DFT results

Formula	Space group	Theory	Calculated band gap [eV]
Zr4Zn2In5	P2/m	HSE	0.00